{"formula": "tetragonal Rh₂Cu₃", "sg": "I4/mmm", "case": "external pressure of 8 GPa", "xc": "PBEsol", "remark": "without LO-TO splitting", "maximum zone-center phonon frequency (no LO-TO splitting) [1/cm]": 276}
{"formula": "Sc2Te", "sg": "I4/mmm", "case": "-3% biaxial strain in the (001) plane", "xc": "PET-OMat-S (machine-learned potential)", "remark": "without LO-TO splitting", "maximum zone-center phonon frequency (no LO-TO splitting) [1/cm]": 299}